Task: estimate the DFT (LDA) result for SnHgSeTe [R3m, rhombohedral].
Answer: density of states within about 0.2 eV of the Fermi energy 0.334 states/eV per atom and mean carrier speed at the Fermi energy 7.413 10⁵ m/s